DFT results

[r²SCAN] Mg2O12Re2W (P21/c): total magnetic moment per atom = 0.0 μ_B/atom